Relaxed structures from a DFT study of Re on Ir's site at the 1/2⟨110⟩ edge dislocation in Ir (Fm-3m)

They can include metastable forms and reference structures, such as a clean host or a free molecule. Learned potentials proposed many of the starting structures, and made any amorphous part.

The defect in the dipole's cell (Ir743Re), relaxed in PBEsol with the first 502 atoms held:
744
Lattice="42.242 0 0 0.0701 26.5451 2.3458 0 0 9.383" pbc="T T T"
Ir 19.674 1.133 0.743
Ir 2.668 1.22 0.73
Ir 16.853 1.278 0.72
Ir 5.489 1.352 0.706
Ir 8.315 1.439 0.677
Ir 11.181 1.449 0.669
Ir 14.026 1.4 0.69
Ir 28.224 7.383 0.734
Ir 25.526 7.457 0.736
Ir 22.84 7.565 0.741
Ir 41.702 7.654 0.747
Ir 30.897 0.72 0.81
Ir 33.708 0.748 0.805
Ir 28.086 0.762 0.802
Ir 36.507 0.834 0.788
Ir 25.286 0.861 0.784
Ir 22.484 0.992 0.763
Ir 39.303 0.955 0.769
Ir 42.103 1.085 0.75
Ir 20.177 7.7 0.76
Ir 2.107 7.796 0.775
Ir 17.555 7.863 0.803
Ir 4.707 7.96 0.83
Ir 7.276 8.044 0.896
Ir 9.841 8.022 0.949
Ir 12.414 8.031 0.931
Ir 14.977 8.009 0.867
Ir 6.8 3.602 1.431
Ir 9.733 3.622 1.377
Ir 12.665 3.618 1.392
Ir 26.747 3.003 1.547
Ir 23.969 3.109 1.533
Ir 37.836 3.08 1.538
Ir 21.181 3.238 1.515
Ir 40.616 3.198 1.523
Ir 1.162 3.329 1.503
Ir 18.383 3.382 1.49
Ir 3.962 3.468 1.474
Ir 15.565 3.534 1.456
Ir 24.257 9.728 1.515
Ir 21.604 9.854 1.529
Ir 21.813 16.566 1.547
Ir 29.52 2.937 1.554
Ir 32.292 2.931 1.555
Ir 35.063 2.984 1.55
Ir 18.97 10.005 1.554
Ir 3.313 10.1 1.57
Ir 5.931 10.223 1.606
Ir 13.737 10.248 1.623
Ir 16.351 10.158 1.589
Ir 8.541 10.271 1.633
Ir 11.137 10.272 1.638
Ir 19.172 16.71 1.567
Ir 16.514 16.827 1.579
Ir 5.818 16.881 1.584
Ir 8.494 16.936 1.588
Ir 11.169 16.945 1.59
Ir 13.844 16.908 1.586
Ir 8.284 5.759 2.011
Ir 11.192 5.761 1.983
Ir 14.15 5.728 2.069
Ir 17.116 5.632 2.23
Ir 5.264 5.703 2.182
Ir 30.916 5.138 2.314
Ir 25.435 5.249 2.306
Ir 28.178 5.171 2.312
Ir 33.652 5.159 2.313
Ir 36.393 5.227 2.308
Ir 39.138 5.327 2.3
Ir 22.684 5.359 2.296
Ir 41.892 5.447 2.288
Ir 19.923 5.49 2.277
Ir 2.424 5.579 2.26
Ir 22.99 12.017 2.301
Ir 20.355 12.164 2.323
Ir 23.235 18.714 2.306
Ir 20.597 18.867 2.339
Ir 21.048 25.434 2.341
Ir 40.864 25.39 2.347
Ir 1.424 25.523 2.329
Ir 4.221 25.648 2.309
Ir 18.241 25.573 2.321
Ir 7.017 25.749 2.291
Ir 15.44 25.696 2.301
Ir 9.823 25.798 2.282
Ir 12.638 25.779 2.285
Ir 17.726 12.317 2.352
Ir 4.569 12.395 2.368
Ir 15.094 12.433 2.383
Ir 7.204 12.476 2.398
Ir 9.835 12.503 2.415
Ir 12.462 12.49 2.409
Ir 17.926 18.993 2.353
Ir 4.428 19.056 2.357
Ir 7.128 19.131 2.358
Ir 15.235 19.091 2.356
Ir 9.832 19.166 2.358
Ir 12.534 19.152 2.358
Ir 26.69 25.154 2.39
Ir 23.864 25.29 2.364
Ir 6.901 1.404 3.036
Ir 12.611 1.437 3.022
Ir 9.741 1.451 3.015
Ir 26.686 0.806 3.139
Ir 35.109 0.785 3.143
Ir 23.885 0.924 3.119
Ir 37.904 0.892 3.124
Ir 40.702 1.019 3.105
Ir 21.08 1.062 3.099
Ir 1.263 1.153 3.086
Ir 18.266 1.205 3.077
Ir 4.078 1.289 3.065
Ir 15.44 1.345 3.052
Ir 26.874 7.415 3.08
Ir 24.181 7.507 3.083
Ir 21.505 7.63 3.094
Ir 0.788 7.722 3.104
Ir 18.86 7.777 3.123
Ir 3.413 7.877 3.145
Ir 21.742 14.33 3.109
Ir 19.109 14.479 3.132
Ir 16.465 14.604 3.149
Ir 19.435 21.139 3.143
Ir 2.979 21.211 3.135
Ir 5.723 21.307 3.128
Ir 13.938 21.339 3.125
Ir 16.682 21.254 3.132
Ir 8.463 21.368 3.123
Ir 11.2 21.38 3.123
Ir 29.49 0.733 3.153
Ir 32.305 0.725 3.155
Ir 16.264 7.949 3.179
Ir 5.994 8.019 3.209
Ir 13.695 8.034 3.247
Ir 5.849 14.661 3.157
Ir 8.505 14.715 3.168
Ir 11.159 14.723 3.171
Ir 13.813 14.687 3.163
Ir 25.017 20.865 3.222
Ir 22.2 21.005 3.166
Ir 8.557 8.041 3.273
Ir 11.129 8.018 3.297
Ir 8.262 3.624 3.741
Ir 11.193 3.619 3.722
Ir 19.783 3.308 3.849
Ir 2.56 3.398 3.836
Ir 5.374 3.54 3.803
Ir 16.979 3.456 3.82
Ir 14.134 3.597 3.773
Ir 30.906 2.926 3.9
Ir 28.134 2.964 3.897
Ir 33.677 2.951 3.899
Ir 36.449 3.028 3.89
Ir 25.36 3.052 3.886
Ir 39.225 3.137 3.877
Ir 22.576 3.172 3.871
Ir 42.009 3.262 3.859
Ir 25.59 9.676 3.856
Ir 22.928 9.787 3.867
Ir 20.285 9.927 3.886
Ir 2.001 10.024 3.9
Ir 17.659 10.085 3.916
Ir 4.623 10.17 3.934
Ir 23.126 16.487 3.878
Ir 20.495 16.641 3.904
Ir 4.482 16.838 3.927
Ir 17.845 16.773 3.92
Ir 7.156 16.914 3.933
Ir 9.832 16.946 3.935
Ir 12.507 16.933 3.934
Ir 15.18 16.873 3.929
Ir 1.507 23.342 3.911
Ir 20.944 23.258 3.926
Ir 18.154 23.39 3.906
Ir 4.286 23.459 3.897
Ir 7.058 23.548 3.886
Ir 15.374 23.501 3.892
Ir 9.83 23.593 3.882
Ir 12.601 23.575 3.884
Ir 15.043 10.213 3.953
Ir 7.238 10.257 3.968
Ir 9.84 10.274 3.984
Ir 12.435 10.265 3.979
Ir 23.743 23.113 3.952
Ir 9.744 5.763 4.33
Ir 6.777 5.737 4.43
Ir 12.648 5.752 4.35
Ir 15.676 5.691 4.517
Ir 24.061 5.301 4.647
Ir 37.765 5.274 4.65
Ir 21.305 5.423 4.634
Ir 40.514 5.385 4.641
Ir 1.031 5.513 4.623
Ir 3.833 5.646 4.58
Ir 18.526 5.561 4.604
Ir 24.311 11.953 4.638
Ir 5.619 25.703 4.646
Ir 14.04 25.745 4.637
Ir 8.418 25.781 4.63
Ir 11.232 25.798 4.628
Ir 29.547 5.148 4.66
Ir 32.284 5.142 4.66
Ir 26.807 5.205 4.655
Ir 35.022 5.188 4.657
Ir 21.671 12.089 4.657
Ir 19.04 12.241 4.683
Ir 3.253 12.332 4.699
Ir 5.886 12.443 4.729
Ir 16.41 12.382 4.713
Ir 13.778 12.468 4.744
Ir 21.922 18.794 4.672
Ir 19.265 18.933 4.693
Ir 16.582 19.046 4.701
Ir 5.777 19.098 4.703
Ir 13.885 19.127 4.703
Ir 8.48 19.154 4.704
Ir 11.183 19.165 4.704
Ir 25.277 25.217 4.721
Ir 22.454 25.363 4.698
Ir 19.644 25.504 4.677
Ir 42.266 25.457 4.684
Ir 2.823 25.587 4.665
Ir 16.84 25.638 4.656
Ir 8.52 12.495 4.755
Ir 11.148 12.501 4.761
Ir 28.104 25.104 4.752
Ir 19.675 1.132 5.434
Ir 42.103 1.085 5.442
Ir 2.668 1.22 5.422
Ir 16.853 1.279 5.411
Ir 5.489 1.353 5.398
Ir 8.315 1.439 5.369
Ir 11.181 1.449 5.36
Ir 14.027 1.4 5.381
Ir 28.224 7.383 5.425
Ir 25.526 7.457 5.427
Ir 22.84 7.565 5.433
Ir 41.702 7.653 5.439
Ir 23.057 14.252 5.441
Ir 30.897 0.719 5.501
Ir 33.708 0.748 5.496
Ir 28.086 0.762 5.494
Ir 36.507 0.834 5.479
Ir 25.286 0.861 5.475
Ir 22.484 0.992 5.455
Ir 39.303 0.955 5.46
Ir 20.177 7.7 5.451
Ir 2.107 7.796 5.467
Ir 17.555 7.863 5.494
Ir 4.706 7.96 5.521
Ir 20.427 14.406 5.467
Ir 17.789 14.546 5.487
Ir 4.521 14.617 5.497
Ir 7.177 14.694 5.509
Ir 9.832 14.725 5.517
Ir 12.485 14.711 5.514
Ir 15.139 14.652 5.502
Ir 23.603 20.935 5.532
Ir 20.814 21.075 5.497
Ir 18.057 21.2 5.483
Ir 4.352 21.263 5.477
Ir 7.094 21.343 5.471
Ir 15.309 21.3 5.474
Ir 9.832 21.38 5.468
Ir 12.568 21.366 5.469
Ir 7.276 8.044 5.588
Ir 9.841 8.022 5.641
Ir 12.414 8.031 5.622
Ir 14.977 8.009 5.559
Ir 15.564 3.534 6.148
Ir 6.8 3.602 6.122
Ir 9.733 3.622 6.068
Ir 12.665 3.618 6.084
Ir 29.52 2.937 6.245
Ir 32.292 2.931 6.246
Ir 26.747 3.003 6.238
Ir 35.063 2.984 6.241
Ir 23.969 3.109 6.225
Ir 37.836 3.08 6.229
Ir 21.181 3.238 6.207
Ir 40.616 3.198 6.214
Ir 1.162 3.329 6.194
Ir 18.384 3.381 6.181
Ir 3.962 3.468 6.166
Ir 24.257 9.728 6.206
Ir 21.604 9.854 6.221
Ir 18.97 10.005 6.245
Ir 21.813 16.566 6.238
Ir 2.897 23.403 6.249
Ir 16.763 23.449 6.244
Ir 5.673 23.508 6.236
Ir 13.988 23.544 6.232
Ir 8.444 23.577 6.229
Ir 11.215 23.592 6.228
Ir 3.313 10.1 6.262
Ir 5.931 10.223 6.298
Ir 13.737 10.248 6.314
Ir 16.351 10.158 6.28
Ir 8.541 10.271 6.324
Ir 11.137 10.272 6.33
Ir 19.172 16.71 6.259
Ir 16.514 16.827 6.271
Ir 5.818 16.881 6.276
Ir 8.494 16.936 6.28
Ir 11.169 16.945 6.281
Ir 13.844 16.908 6.277
Ir 25.15 23.037 6.315
Ir 22.343 23.187 6.283
Ir 19.548 23.326 6.261
Ir 8.284 5.759 6.702
Ir 11.192 5.761 6.675
Ir 14.15 5.728 6.76
Ir 17.116 5.632 6.922
Ir 5.264 5.703 6.873
Ir 30.916 5.138 7.006
Ir 25.435 5.249 6.998
Ir 28.178 5.17 7.004
Ir 33.652 5.159 7.005
Ir 36.393 5.227 7
Ir 39.138 5.327 6.992
Ir 22.684 5.359 6.987
Ir 41.892 5.447 6.98
Ir 19.923 5.49 6.968
Ir 2.424 5.579 6.952
Ir 22.99 12.017 6.993
Ir 20.355 12.164 7.015
Ir 17.726 12.317 7.043
Ir 23.235 18.714 6.997
Ir 20.597 18.867 7.031
Ir 17.926 18.993 7.044
Ir 4.428 19.056 7.048
Ir 7.128 19.131 7.049
Ir 15.235 19.091 7.048
Ir 9.832 19.166 7.05
Ir 12.534 19.152 7.049
Ir 21.048 25.434 7.033
Ir 40.864 25.39 7.039
Ir 1.424 25.523 7.02
Ir 4.221 25.648 7.001
Ir 18.241 25.573 7.013
Ir 7.017 25.749 6.983
Ir 15.441 25.696 6.992
Ir 9.823 25.798 6.973
Ir 12.638 25.779 6.977
Ir 4.569 12.395 7.059
Ir 15.094 12.433 7.075
Ir 7.204 12.476 7.089
Ir 9.835 12.503 7.106
Ir 12.462 12.49 7.101
Ir 26.691 25.154 7.082
Ir 23.864 25.29 7.055
Ir 15.44 1.345 7.743
Ir 6.901 1.405 7.728
Ir 12.611 1.437 7.714
Ir 9.741 1.451 7.706
Ir 29.49 0.733 7.845
Ir 32.305 0.726 7.846
Ir 26.686 0.806 7.831
Ir 35.109 0.785 7.834
Ir 23.885 0.924 7.811
Ir 37.904 0.892 7.816
Ir 40.702 1.019 7.797
Ir 21.08 1.062 7.791
Ir 1.264 1.153 7.778
Ir 18.266 1.205 7.769
Ir 4.078 1.289 7.756
Ir 26.874 7.415 7.772
Ir 24.181 7.507 7.775
Ir 21.505 7.63 7.786
Ir 0.788 7.722 7.796
Ir 18.86 7.777 7.815
Ir 3.413 7.877 7.837
Ir 21.742 14.33 7.801
Ir 19.109 14.479 7.824
Ir 16.465 14.604 7.841
Ir 5.849 14.661 7.849
Ir 19.435 21.139 7.835
Ir 2.979 21.211 7.827
Ir 5.723 21.307 7.819
Ir 13.938 21.339 7.817
Ir 16.682 21.254 7.824
Ir 8.463 21.368 7.815
Ir 11.2 21.38 7.814
Ir 16.264 7.949 7.87
Ir 5.994 8.019 7.9
Ir 13.695 8.034 7.938
Ir 8.505 14.715 7.86
Ir 11.159 14.723 7.863
Ir 13.813 14.687 7.855
Ir 25.017 20.865 7.913
Ir 22.2 21.005 7.857
Ir 8.558 8.041 7.964
Ir 11.129 8.018 7.988
Ir 8.262 3.625 8.433
Ir 11.194 3.619 8.413
Ir 19.783 3.308 8.541
Ir 2.56 3.398 8.527
Ir 5.374 3.54 8.494
Ir 16.979 3.456 8.511
Ir 14.134 3.597 8.465
Ir 25.59 9.676 8.547
Ir 30.906 2.926 8.592
Ir 28.134 2.964 8.589
Ir 33.677 2.951 8.591
Ir 36.449 3.028 8.582
Ir 25.359 3.052 8.578
Ir 39.225 3.137 8.568
Ir 22.576 3.172 8.562
Ir 42.009 3.262 8.551
Ir 22.928 9.787 8.558
Ir 20.285 9.927 8.577
Ir 2.001 10.024 8.591
Ir 17.659 10.085 8.608
Ir 4.623 10.17 8.625
Ir 15.043 10.213 8.644
Ir 23.126 16.487 8.569
Ir 20.495 16.641 8.596
Ir 4.482 16.838 8.619
Ir 17.845 16.773 8.612
Ir 7.156 16.914 8.624
Ir 9.832 16.946 8.627
Ir 12.507 16.933 8.625
Ir 15.18 16.873 8.62
Ir 23.743 23.113 8.644
Ir 1.507 23.342 8.603
Ir 20.944 23.258 8.617
Ir 18.154 23.39 8.598
Ir 4.286 23.459 8.588
Ir 7.058 23.548 8.577
Ir 15.374 23.501 8.583
Ir 9.83 23.593 8.574
Ir 12.601 23.575 8.575
Ir 7.238 10.257 8.659
Ir 9.84 10.274 8.675
Ir 12.435 10.265 8.671
Ir 9.744 5.764 9.022
Ir 12.648 5.752 9.041
Ir 6.776 5.737 9.122
Ir 15.676 5.691 9.209
Ir 26.807 5.205 9.347
Ir 35.022 5.188 9.348
Ir 24.061 5.301 9.339
Ir 37.765 5.274 9.342
Ir 21.305 5.423 9.326
Ir 40.515 5.385 9.332
Ir 1.031 5.513 9.315
Ir 3.833 5.646 9.271
Ir 18.526 5.561 9.295
Ir 24.311 11.953 9.33
Ir 21.671 12.089 9.349
Ir 16.84 25.638 9.348
Ir 5.619 25.703 9.337
Ir 14.04 25.745 9.329
Ir 8.418 25.781 9.322
Ir 11.232 25.798 9.319
Ir 29.547 5.148 9.351
Ir 32.284 5.142 9.352
Ir 19.04 12.241 9.374
Ir 3.253 12.332 9.39
Ir 5.886 12.443 9.421
Ir 16.41 12.382 9.404
Ir 8.52 12.495 9.446
Ir 13.777 12.468 9.436
Ir 21.922 18.794 9.363
Ir 19.265 18.933 9.385
Ir 16.582 19.046 9.392
Ir 5.777 19.098 9.395
Ir 13.885 19.127 9.395
Ir 8.48 19.154 9.395
Ir 11.183 19.165 9.395
Ir 28.104 25.105 9.444
Ir 25.277 25.217 9.413
Ir 22.454 25.363 9.389
Ir 19.644 25.504 9.369
Ir 42.266 25.457 9.375
Ir 2.823 25.587 9.356
Ir 11.148 12.501 9.452
Ir 23.057 14.252 10.132
Ir 20.427 14.406 10.159
Ir 17.789 14.546 10.179
Ir 4.521 14.617 10.188
Ir 7.177 14.694 10.201
Ir 9.832 14.725 10.209
Ir 12.485 14.711 10.206
Ir 15.139 14.652 10.194
Ir 23.603 20.935 10.224
Ir 20.814 21.075 10.189
Ir 18.057 21.2 10.175
Ir 4.352 21.263 10.168
Ir 7.094 21.343 10.162
Ir 15.309 21.3 10.166
Ir 9.832 21.38 10.16
Ir 12.568 21.366 10.161
Ir 2.897 23.403 10.941
Ir 16.763 23.449 10.936
Ir 5.673 23.508 10.928
Ir 13.988 23.544 10.924
Ir 8.444 23.577 10.92
Ir 11.215 23.592 10.92
Ir 25.15 23.037 11.006
Ir 22.343 23.187 10.975
Ir 19.548 23.326 10.952
Ir 30.927 7.353 0.733
Ir 33.63 7.373 0.733
Ir 36.331 7.436 0.733
Ir 39.025 7.531 0.737
Ir 26.924 9.633 1.507
Ir 29.598 9.582 1.502
Ir 32.274 9.576 1.502
Ir 34.949 9.62 1.505
Ir 37.621 9.698 1.511
Ir 40.283 9.812 1.521
Ir 0.686 9.95 1.54
Ir 32.262 16.247 1.451
Ir 27.051 16.293 1.477
Ir 29.648 16.253 1.453
Re 34.852 16.291 1.468
Ir 24.439 16.408 1.514
Ir 37.462 16.366 1.505
Ir 40.106 16.522 1.541
Ir 0.493 16.664 1.563
Ir 3.146 16.787 1.577
Ir 30.956 18.504 2.136
Ir 25.823 18.548 2.247
Ir 28.389 18.486 2.179
Ir 33.52 18.462 2.181
Ir 36.099 18.504 2.228
Ir 28.289 11.823 2.271
Ir 30.944 11.797 2.264
Ir 33.599 11.816 2.269
Ir 25.636 11.898 2.284
Ir 36.251 11.878 2.281
Ir 38.903 11.98 2.294
Ir 41.545 12.114 2.314
Ir 1.937 12.26 2.338
Ir 38.683 18.669 2.3
Ir 41.315 18.823 2.336
Ir 1.74 18.951 2.352
Ir 29.523 25.077 2.418
Ir 32.395 25.072 2.42
Ir 35.229 25.132 2.396
Ir 38.052 25.254 2.368
Ir 29.636 14.028 3.022
Ir 32.261 14.017 3.025
Ir 27.004 14.073 3.047
Ir 34.895 14.075 3.028
Ir 29.575 7.362 3.079
Ir 32.278 7.356 3.078
Ir 34.981 7.399 3.078
Ir 37.68 7.479 3.08
Ir 40.367 7.59 3.086
Ir 37.532 14.143 3.074
Ir 24.371 14.179 3.08
Ir 40.162 14.285 3.099
Ir 0.555 14.429 3.124
Ir 3.197 14.561 3.143
Ir 0.226 21.095 3.147
Ir 36.872 20.846 3.248
Ir 39.697 20.963 3.171
Ir 28.016 20.782 3.395
Ir 33.881 20.765 3.406
Ir 30.952 20.759 3.455
Ir 28.261 9.602 3.85
Ir 30.936 9.574 3.846
Ir 33.611 9.59 3.848
Ir 30.954 16.249 3.794
Ir 25.743 16.342 3.842
Ir 28.355 16.265 3.808
Ir 33.558 16.258 3.785
Ir 36.159 16.314 3.818
Ir 36.286 9.652 3.853
Ir 38.954 9.752 3.861
Ir 41.608 9.879 3.875
Ir 38.783 16.445 3.869
Ir 41.415 16.594 3.9
Ir 1.82 16.728 3.917
Ir 40.962 23.213 3.931
Ir 35.334 22.942 3.999
Ir 26.569 22.961 3.988
Ir 38.164 23.075 3.958
Ir 29.486 22.9 4.053
Ir 32.418 22.896 4.055
Ir 29.673 18.494 4.496
Ir 32.246 18.493 4.495
Ir 29.616 11.804 4.612
Ir 32.271 11.8 4.61
Ir 34.925 11.825 4.628
Ir 26.962 11.855 4.623
Ir 37.578 11.922 4.633
Ir 40.226 12.044 4.649
Ir 27.109 18.5 4.558
Ir 34.815 18.483 4.551
Ir 24.535 18.626 4.624
Ir 37.388 18.585 4.616
Ir 0.62 12.187 4.671
Ir 39.993 18.748 4.665
Ir 0.403 18.889 4.692
Ir 3.083 19.007 4.701
Ir 36.641 25.188 4.726
Ir 39.457 25.32 4.703
Ir 30.958 25.069 4.768
Ir 33.815 25.09 4.757
Ir 30.926 7.353 5.424
Ir 33.629 7.372 5.424
Ir 36.332 7.434 5.425
Ir 39.025 7.532 5.427
Ir 28.321 14.044 5.378
Ir 30.951 14.02 5.364
Ir 33.58 14.033 5.374
Ir 25.688 14.118 5.409
Ir 36.212 14.094 5.401
Ir 38.845 14.21 5.431
Ir 41.479 14.357 5.459
Ir 1.875 14.498 5.48
Ir 38.295 20.896 5.542
Ir 41.088 21.029 5.502
Ir 1.603 21.155 5.486
Ir 26.487 20.815 5.644
Ir 35.386 20.794 5.67
Ir 29.499 20.764 5.789
Ir 32.4 20.759 5.789
Ir 29.655 16.255 6.145
Ir 32.244 16.25 6.142
Ir 26.925 9.634 6.198
Ir 29.598 9.582 6.193
Ir 32.273 9.576 6.193
Ir 34.949 9.614 6.197
Ir 37.621 9.698 6.202
Ir 40.283 9.812 6.212
Ir 0.686 9.95 6.231
Ir 27.05 16.294 6.169
Ir 34.858 16.273 6.162
Ir 24.435 16.409 6.206
Ir 37.484 16.373 6.198
Ir 40.1 16.521 6.232
Ir 0.495 16.664 6.255
Ir 3.15 16.787 6.268
Ir 36.756 23.003 6.322
Ir 39.565 23.145 6.29
Ir 0.115 23.279 6.266
Ir 28.012 22.911 6.368
Ir 30.95 22.901 6.406
Ir 33.886 22.9 6.38
Ir 30.961 18.505 6.83
Ir 25.824 18.547 6.938
Ir 28.391 18.486 6.87
Ir 33.533 18.472 6.86
Ir 36.097 18.514 6.928
Ir 28.289 11.824 6.963
Ir 30.943 11.796 6.956
Ir 33.597 11.812 6.964
Ir 25.636 11.898 6.976
Ir 36.254 11.874 6.975
Ir 38.905 11.979 6.986
Ir 41.545 12.114 7.005
Ir 1.937 12.261 7.03
Ir 38.683 18.669 6.99
Ir 41.315 18.821 7.028
Ir 1.74 18.95 7.043
Ir 29.523 25.077 7.109
Ir 32.395 25.072 7.111
Ir 35.229 25.132 7.087
Ir 38.051 25.253 7.061
Ir 29.638 14.028 7.715
Ir 32.264 14.02 7.713
Ir 27.004 14.073 7.738
Ir 34.895 14.055 7.729
Ir 29.576 7.364 7.771
Ir 32.278 7.356 7.77
Ir 34.981 7.4 7.768
Ir 37.68 7.479 7.772
Ir 40.365 7.592 7.778
Ir 37.53 14.143 7.764
Ir 24.372 14.179 7.771
Ir 40.162 14.283 7.792
Ir 0.555 14.429 7.816
Ir 3.197 14.561 7.834
Ir 0.225 21.094 7.838
Ir 36.873 20.831 7.929
Ir 39.7 20.963 7.864
Ir 28.019 20.783 8.089
Ir 30.953 20.76 8.146
Ir 33.848 20.772 8.1
Ir 28.26 9.602 8.541
Ir 30.935 9.572 8.538
Ir 33.611 9.59 8.541
Ir 36.285 9.652 8.545
Ir 30.958 16.248 8.489
Ir 25.744 16.342 8.532
Ir 28.356 16.265 8.499
Ir 33.558 16.253 8.511
Ir 36.161 16.308 8.543
Ir 38.954 9.751 8.552
Ir 41.608 9.879 8.567
Ir 38.784 16.443 8.562
Ir 41.415 16.594 8.59
Ir 1.82 16.728 8.608
Ir 40.961 23.214 8.623
Ir 29.49 22.902 8.745
Ir 32.405 22.907 8.748
Ir 35.332 22.932 8.689
Ir 26.569 22.961 8.68
Ir 38.163 23.074 8.65
Ir 27.11 18.5 9.248
Ir 29.675 18.49 9.191
Ir 32.252 18.509 9.174
Ir 29.615 11.803 9.303
Ir 32.265 11.787 9.301
Ir 34.924 11.842 9.314
Ir 26.961 11.854 9.314
Ir 37.584 11.909 9.322
Ir 40.227 12.044 9.341
Ir 34.824 18.463 9.254
Ir 24.535 18.626 9.315
Ir 37.389 18.59 9.306
Ir 0.621 12.186 9.363
Ir 39.994 18.747 9.36
Ir 0.404 18.889 9.384
Ir 3.083 19.007 9.392
Ir 33.817 25.091 9.447
Ir 36.639 25.187 9.417
Ir 39.459 25.322 9.395
Ir 30.956 25.072 9.463
Ir 28.321 14.042 10.07
Ir 30.951 14.017 10.055
Ir 25.687 14.118 10.1
Ir 33.586 14.051 10.071
Ir 36.209 14.104 10.097
Ir 38.846 14.208 10.122
Ir 41.479 14.355 10.15
Ir 1.875 14.497 10.172
Ir 38.29 20.896 10.235
Ir 41.088 21.029 10.194
Ir 1.604 21.155 10.177
Ir 26.486 20.815 10.335
Ir 35.386 20.789 10.357
Ir 29.502 20.763 10.48
Ir 32.401 20.756 10.49
Ir 36.753 23.003 11.012
Ir 39.564 23.144 10.981
Ir 0.115 23.28 10.957
Ir 28.011 22.911 11.058
Ir 30.955 22.9 11.101
Ir 33.888 22.899 11.066
